[DD-r2SCAN] cubic gallium(III) arsenide, V_As–Hᵢ complex, net moment 0 μB in the 0 state and 1 μB in the -1 state, metastable atomic configuration in the 0 and -1 states (remark: one charge is never the lowest (negative U)): trap level E_t − E_v (0/−) = 1.16 eV, trap depth E_c − E_t (0/−) = 0.19 eV
[r2SCAN+rVV10] β-Si₃N₄(0001) with 6.0 NH₂/nm² and 6.0 NH/nm², band of the C-N stretch of N bonded to C and Mo (mixed with the rock of CH3 bonded to C; skeletal bend at C bonded to three C and N; the lower in wavenumber of 2 such; one mode per cell) at the reacting site after the step N-H* + Mo(NtBu)2(NMe2)2 → N-Mo(NtBu)2(NMe2)* + HNMe2, 1.5 nm² surface cell (remark: the product may have lower forms): mean internuclear distance r of the bonds taking part in the stretch = 1.452 Å, interatomic force constant along the bond axis, from the Cartesian Hessian = 14.9 eV/Å², contribution of the assigned motion to the band = 35 %
[r2SCAN+rVV10] F₂ on amorphous HfO₂ (6.7 F per nm²), molecular adsorption, coverage 0.84 nm⁻² (remark: partly dissociated, with a bond stretched by over 18%; one small patch, and a learned potential made the glass; the surface is metastable, as it has a lower form; at best metastable, as a reacted form is lower in r2SCAN+rVV10): adsorbate charge state from Bader charge analysis (net charge, electron gain negative) = -0.45 e, vacuum energy level shift on adsorption = 0.35 eV
[ωB97M-V/SMD//B3LYP-D4] aqueous Ga(OH)₂(H₂O)-PH₂ + HF reaction (Ga–P cleavage, GaP cluster model), 3 additional explicit water molecules, 1 M etchant, direct pathway without adduct formation (remark: this method missed its lab check; includes the metal's uptake of water; the metal may hold too few waters): E_el(reactant complex) − E_el(separated reactants) = -66.5 kJ/mol, hydrogen-transfer TS1 electronic energy relative to separated reactants = -1.4 kJ/mol, electronic energy of the intermediate relative to the separated reactants (with the bond whole and no new group other than water on the metal) = -46.5 kJ/mol, electronic energy of the second transition state relative to the separated reactants (Ga-F forms, Ga-P breaks and H transfer) = -17.3 kJ/mol, electronic energy of the post-reaction complex with respect to the separated reactants = -74.6 kJ/mol
[DFT-r2SCAN] amorphous ternary oxide containing indium and zinc in a mole ratio of 1 to 5, O atom (bonded to 4 Zn; 2.61 Å from the defect) at an O vacancy holding one H (charge +1; as H on metal; the missing O was bonded to 4 Zn; nearest metals Zn at 1.9 Å, Zn at 2.0 Å, Zn at 2.2 Å, Zn at 2.3 Å and Zn at 2.7 Å) (remark: such values missed their lab check; a learned potential made the glass): C_Q (e²qQ/h) of ¹⁷O = -3.17 MHz, quadrupole asymmetry parameter η = 0.73
[DFT-r2SCAN] wurtzite AlN in P63mc, B on Al's site next to Be on Al's site, in its lowest form at each charge (remark: not checked against measurements): V_rel (q = 0) = -11.3 Å3, rate of change of formation energy with (001) in-plane biaxial tensile strain at charge 0 = 203 meV/%, rate of change of the formation energy with uniaxial-stress tensile strain along [100], q = 0, lowest value over orientations = 38 meV/%, dE_f/dε for uniaxial stress ∥ [100] (ε > 0 in tension, q = 0, max. over orientations) = 104 meV/%
[ωB97M-V/SMD//B3LYP-D4] the aqueous reaction Si(OH)2(OSiH3)(CH2CH2CH2NH2) + H3PO4 → Si(OH)2(OP(O)(OH)2)(CH2CH2CH2NH2) + SiH3(OH), undissociated molecules at 1 mol/L in pure water, no explicit solvent (remark: checked against only a few measurements): Δ_rG(25 °C) = -47.0 kJ/mol, electronic energy change of the reaction = -62.2 kJ/mol
[HSE06 on r2SCAN+rVV10 geometries] Al/P co-doped tetragonal Hf₀.₅Zr₀.₅O₂ (P42/nmc) with 3.12% Al and 3.12% P on the cation sites, zero external stress, random alloy modelled by one Hf₁₅Zr₁₅AlPO₆₄ SQS (remark: not checked against measurements; the tetragonal cell is distorted, and is tetragonal only on average): highest occupied level relative to that of the polar Pca2_1 phase, aligned at the anions = -0.13 eV, conduction-band offset relative to the polar Pca21 phase (anion-aligned) = 0.16 eV
[r2SCAN+rVV10] otherwise unpassivated Ge(001)-(2×1), reaction Br* + H* → HBr(g) (recombinative desorption) at facing atoms of two dimer rows (Ge-Br and Ge-H), 2.56 nm² supercell: zero-point energy correction to the reaction energy to the separated products = -0.06 eV
[harmonic transition-state theory on rev-vdW-DF2] the reaction Ni(EtCp)* + H* → Ni* + EtCpH* on Ni/Si-terminated NiSi(010) (axes b < a < c), EtCpH: 1-ethylcyclopentadiene (remark: this method missed its lab check on barriers; the surface itself rearranges; only an estimate, as no saddle converged): lg(k_f/s⁻¹) at 200 °C, site-normalised, unit coverages = -9.1, lg(k_f/s⁻¹) at 300 °C, site-normalised, unit coverages = -5.1, lg(k_f/s⁻¹) at 400 °C, site-normalised, unit coverages = -2.2, log10 of the reverse reaction rate per site in s⁻¹ at unit coverages and 300 °C = -6.4
[PBE0-D3(BJ)/SMD//B3LYP-D4 with no outer waters] the aqueous conversion of [RuO3(C2H5NO2)(H2O)] (trigonal bipyramidal, triplet, ligand bound by 1 amine N, protonated at carboxyl O) to [RuO2(C2H5NO2)(OH)2] (trigonal bipyramidal, singlet, ligand bound by 1 carboxyl O, protonated at amine N), balanced by liquid water; ligand, in any protonation state: glycinate (remark: not checked against measurements): standard Gibbs energy difference (products − reactants) at 25 °C = 10.0 kJ/mol
[rev-vdW-DF2 on r2SCAN+rVV10 geometries] Al₃O₃N in the amorphous state, reaction Al-O + H2 → Al-H + H-O of one molecule with one Al-O bond, on average for 3 bonds taken as representative (remark: the same calculation in r2SCAN+rVV10 missed its lab check on reaction energies; a learned potential made the glass; the search is unsure in glasses with a metal; at some sites the attacked bond doesn't fully break): net reaction energy E_rxn (reference: molecule in vacuum and empty glass matrix, negative values favorable) = 2.08 eV
[DFT-PBEsol] Ba/Ta co-doped tetragonal ZrO₂ (P42/nmc) with 3.12% Ba and 6.25% Ta on the cation sites, zero external stress, random alloy modelled by one Zr₂₉Ta₂BaO₆₄ SQS (remark: the same calculation in r2SCAN+rVV10 missed its lab check): total energy relative to the ferroelectric orthorhombic phase (Pca21) = 21.5 meV per formula unit
[DFT-HSE06] O vacancy with added N near the amorphous HfO₂/amorphous In₂O₃ interface, 2.0 Å into the a-HfO₂ from interface 1 (remark: one site in one model; this method missed its lab check): one third of the trace of the 14N hyperfine tensor A, atom with the most spin, charge state 0 = 23.6 MHz
[DFT-r2SCAN] amorphous ternary oxide containing indium and zinc in a mole ratio of 1 to 2, O atom (neighbours Zn at 2.02 Å (which has 4 O), Zn at 2.02 Å (4 O), Zn at 2.05 Å (4 O), In at 2.15 Å (5 O); 1.66 Å from the defect) at an O vacancy (charge +2; the missing O was bonded to 1 In and 3 Zn; nearest metals Zn at 1.8 Å, In at 2.5 Å, Zn at 2.5 Å, Zn at 2.6 Å and In at 3.3 Å) (remark: such values missed their lab check; a learned potential made the glass; includes a lasting rearrangement of the glass): C_Q (e²qQ/h) of ¹⁷O = -2.76 MHz, quadrupole asymmetry parameter η = 0.65
[TASK on r2SCAN geometries] Ti-doped 3C-SiC (F-43m) with 3.12% of the C sites substituted (1.5×10²¹ cm⁻³), without spin-orbit coupling, r2SCAN cell size and shape kept as before doping, periodically spaced neutral dopants, local point group 3m (remark: not checked against measurements): ΔE_VBM (doped minus undoped, host cores aligned) = -0.254 eV, valence-band-edge spectral weight after doping = 76 %, Ti character at the top of the valence band = 4.4 %
[DFT-HSE06] ordered In₀.₂₅Al₀.₇₅P in P4̄3m, Tiᵢ defect, alloy with an ordered atomic arrangement (remark: a lower state may be missing; this method missed its lab check on levels): emission bandwidth at room temperature for electron capture by a center of charge +2 = 0.23 eV
[PBEsol on HSE06 geometries] zinc-blende InP in F-43m, Ga on P's site, charge 0, spin 1, about C3v symmetry (remark: the ground state is unsure): spin population summed over all Ga atoms = 0.52 electrons, spin population summed over all In atoms = 0.60 electrons, spin population summed over all P atoms = 0.87 electrons
[LAK on r2SCAN geometries] amorphous ternary oxide containing indium and gallium in a mole ratio of 1 to 2, O atom (bonded to 1 In and 2 Ga; 3.14 Å from the defect) at interstitial H (charge +1; as a hydroxyl; nearest metals Ga at 2.2 Å, Ga at 2.4 Å, Ga at 2.5 Å, In at 2.9 Å and Ga at 3.3 Å) (remark: such values missed their lab check; a learned potential made the glass): C_Q (e²qQ/h) of ¹⁷O = 4.39 MHz
[LAK on r2SCAN geometries] amorphous In-Ga-Zn oxide (In:Ga:Zn = 1:3:6), Zn atom (with a share of the trapped electrons; neighbours O at 1.96, 2.02 and 2.03 Å; nearest metal Zn at 2.40 Å; 1.83 Å from the defect) at an O vacancy holding one H (charge -1; as H on metal; the missing O was bonded to 4 Zn; nearest metals Zn at 1.6 Å, Zn at 1.8 Å, Zn at 1.8 Å, Zn at 2.3 Å and Zn at 3.1 Å) (remark: such values missed their lab check; a learned potential made the glass; metals trap two of the electrons, and in HSE06 such forms are almost never as stable as charge +1): nuclear quadrupole coupling constant C_Q of ⁶⁷Zn = 21.8 MHz, quadrupole asymmetry parameter η = 0.52
[transition-state theory on r2SCAN+rVV10 with PBEsol's prefactor] a single Si adatom on Pd(100) (remark: this method missed its lab check on barriers; the slab's magnetism may be an artefact): jump rate per path along the easiest diffusion direction at 25 °C = 1.5e-16 s⁻¹, jump rate per path along the easiest diffusion direction at 100 °C = 9e-11 s⁻¹, jump rate per path along the easiest diffusion direction at 250 °C = 0.00035 s⁻¹, jump rate per path along the easiest diffusion direction at 400 °C = 1.6 s⁻¹
[DFT-r2SCAN] 4H-SiC (space group P6₃mc) with 1.56% of the Si atoms replaced by Zn (7.6×10²⁰ cm⁻³), neutral dopants periodically arranged on hexagonal sites (4 C neighbors, symmetry 3m), undoped lattice constants from r2SCAN, SOC omitted (remark: not checked against measurements; another form is close in energy, and other methods may prefer it): doping-induced conduction band edge shift (aligned at the host cores) = 0.072 eV, CBM spectral weight = 98 %, fraction of the conduction band edge state on zinc = 0.5 %, exchange splitting of the conduction band minimum (minority minus majority spin) = 0.014 eV
[RPBE//r2SCAN+rVV10] fluorinated m-HfO₂(1̄11) with 18.3 F/nm², reaction Hf* + F* + Hacac(g) → Hf(acac)* + HF(g) at a top Hf atom (originally bonded to 6 F; already out on the surface, 6.3 Å from its lattice site), rebuilt surface geometry, in-plane cell area 1.31 nm² (remark: not checked against measurements; the surface has many rebuilt forms, and lower ones may exist; the surface is metastable, as it has a lower form): ligand uptake energy (negative = exothermic) = 0.45 eV
[DD-PBE0 on HSE06 geometries] diamond (carbon), Hg_C defect, charge +1, spin 3/2, about Td symmetry, nucleus: C with 4 C at 1.54 to 1.56 Å, 2.56 Å from the atom with the most spin, mean of 12 alike: ¹³C Fermi contact term a = 3.17 MHz, b(¹³C) (where A∥ = a + 2b) = -0.39 MHz, spin density integrated over the atom's Voronoi cell = 0.015 electrons